We ran PET-MAD-S 1.6 (machine-learned potential) on Sc2Si3 (Immm) and found that its atomic volume is 17.1 Å³/atom.
When TiPt3S8 (P-3m1) is calculated with rev-vdW-DF2, the density of electronic states g(E) within roughly 0.4 eV on either side of the Fermi level is 0.207 states/eV per atom.